Calculated properties

Compound  Space group  Functional  Volume [Å^3/atom]
Mg2Cu3Zn  R-3m  GGA-PBE  15.0